Computed values

Formula; Symmetry; Theory; ε∞ (r2SCAN)
RbCu2TaSe4; Ama2, orthorhombic; DFT-r2SCAN; 5.45